[GGA-PBEsol] ordered Hf0.25Ti0.75SO in Cmmm (remark: doubtful: it includes the strain energy of another functional's geometry): formation enthalpy = -2.11 eV/atom
[PET-OMat-S (machine-learned potential)] SrGeMoO6 in P312: elastic modulus C44 = 32.44 GPa, ν_H = 0.313, longitudinal wave velocity of the polycrystalline aggregate = 5.709 km s⁻¹, v_t (polycrystal) = 2.976 km s⁻¹, Debye temperature from elastic wave velocities = 413.0 K
[GGA-PBEsol] tetragonal WO3 in P4/ncc, N substitutional on O (next to 1 W), 4.17% N doping: net spin magnetization integrated over the cell = 1 μ_B, highest spin moment of any atom = 0.340 μ_B
[GGA-PBE] TiSi in Fm-3m: a-axis lattice constant = 5.096 angstrom, density = 3.812 g/cm³, average distance from each atom to its closest neighbor = 2.548 angstrom, shortest interatomic distance d_min = 2.548 angstrom; vs lab value: TiSi (orthorhombic, Pnma): density = 4.32 g/cm³ (theoretical density)
[GGA-PBEsol] Pb4Hf2TiSnO12 in I4mm: harmonic average of the effective mass of holes over crystal directions = 0.581 m_e, ΔH_mix relative to Pb2HfTiO6 (P4mm) and Pb2HfSnO6 (P4mm) = 0.198 meV/atom
[PET-OMat-S (machine-learned potential)] AgPt3Au2 in C2: V/N = 16.6 Å3/atom
[GGA-PBEsol] ordered InP0.5Sb0.5 in R3m, neutral Sb on the P site, 28-atom host supercell: average outward displacement of the defect's nearest neighbors = 0.203 angstrom, largest displacement of a host atom = 0.233 angstrom
[PBE+D3(BJ)] ordered WSe0.25Te1.75 in Pm, two-dimensional crystal, 1 ML: cleaving energy = 0.58 J m-2